First-principles data

| compound | symmetry | functional | enthalpy of mixing ΔH_mix from the C2221 end members In3P2As and In3P2Sb [meV per atom] |
|---|---|---|---|
| In6P4SbAs | C2 | PBE+D3(BJ) | 4.245 |